Compound, Symmetry, Case, Method, Remark, Solution energy of Ge relative to bulk Ge [eV]
hexagonal Si₃Ti₅, "P6₃/mcm, hexagonal", point defect Geᵢ, PBEsol on r2SCAN geometries, not checked against measurements; it pushes an atom of Si off its site, -0.36